First-principles data

crystal  case  theory  remark  (0/-1) charge transition level above the VBM of 4H-SiC [eV]
carbon dangling bond back-bonded to three silicon atoms near the interface of SiO₂ on the polar basal faces of 4H-SiC (model #3)  d = 0.9 Å into 4H-SiC, interface 2: SiO₂/C-face 4H-SiC(0001̄)  HISS  one site in one model; the same calculation in HSE06 failed its lab check  2.37